Calculated properties

HSE06 on r²SCAN geometries gives an O atom (bonded to 2 In, 1 Ga and 1 Zn; 3.45 Å from the defect) at an O vacancy holding one H (charge +1; as H on metal; the missing O was bonded to 1 Ga and 3 Zn; nearest metals Ga at 1.8 Å, Zn at 1.9 Å, Zn at 2.9 Å, Zn at 3.1 Å and Ga at 3.3 Å) in a-InGaZnO4 obtained at a quenching rate of 3 K ps⁻¹ (remark: such values missed their lab check; a learned potential made the glass; includes a lasting rearrangement of the glass; the sign means little, as η is near 1) a ¹⁷O quadrupole coupling constant (C_Q) of 2.32 MHz.